Calculations on Ni substituting for Co at the Σ11 (113)[1-10] symmetric tilt grain boundary in fluorite CoSi2 (1.07 solute atoms per nm²) with r2SCAN meta-GGA (remark: not checked against measurements; the solute's site lies off the boundary plane) yield a segregation energy from the same sort of site in bulk CoSi<sub>2</sub> (negative if bound) at the most stable site of 0.12 eV.